Calculated properties

We ran r2SCAN on hexagonal TiNbN2 (space group P-6m2) and found that its density of electronic states g(E) within roughly 0.2 eV on either side of the Fermi level is 0.595 states/eV per atom and its average band velocity magnitude at EF is 2.441 10⁵ m/s.
We ran PBEsol on the (11-20) face of rhombohedral PdNi (space group R-3m) (5.3 Å thick film) and found that its density of electronic states g(E) within roughly 0.2 eV on either side of the Fermi level is 1.756 states/eV per atom, its spin polarization P close to the Fermi level is -83.00 % and its highest spin moment of any atom is 0.973 Bohr magnetons.
When the (100) face of orthorhombic TaWSi4 (space group Cmmm) (9.1 Å thick film) is calculated with PBEsol, the density of electronic states g(E) within roughly 0.2 eV on either side of the Fermi level is 0.521 states/eV per atom.
We ran PBEsol on the (001) face of monoclinic Au4Cu (space group C2/m) (17.5 Å thick film) and found that its density of electronic states g(E) within roughly 0.2 eV on either side of the Fermi level is 0.308 states/eV per atom.